Calculated properties

- BaSrPdAl [R3m], In atom occupying an Al lattice site, 1 of 7 replaced: hybrid DFT (HSE06) density of states N(E) averaged over approximately E_F ± 0.4 eV 0.749 states/eV per atom
- Co2Cu5 [C2/m]: DFT-PBEsol longitudinal sound velocity v_l (polycrystalline) 5.470 km s⁻¹, transverse elastic wave velocity in the polycrystal 2.778 km s⁻¹, θ_D from elastic constants 416.3 K
- KNa2PO3S [Cm], Cl atom occupying a S lattice site, 1 of 4 replaced: DFT-PBEsol calculated energy separation between the highest filled and lowest empty states 0.854 eV
- YAgSe2 [P-42_1m]: MACE-MPA-0 (machine-learned potential) average volume per atom 25.0 Å³ per atom
- CaNb3O6 [Immm]: DFT (r2SCAN) unit cell dimension a 6.677 Å, b 7.080 Å, unit-cell parameter c 10.28 Å
- Rh4Ni5 [I4/mmm], (100) surface, 15.5 Å film: r2SCAN+rVV10 density of states N(E) averaged over approximately E_F ± 0.2 eV 1.041 states/eV per atom, spin polarisation in the vicinity of the Fermi level -39.69 %, maximum local spin moment 1.215 Bohr magnetons
- BaIrCu(100) surface [C2/m], thickness t = 10.6 Å: rVV10 WF 2.84 eV
- Rh7Co2(10-10) surface [P-31m], thickness t = 7.9 Å: DFT (r2SCAN) (remark: not the ground state) γ_surf 2.34 J/m2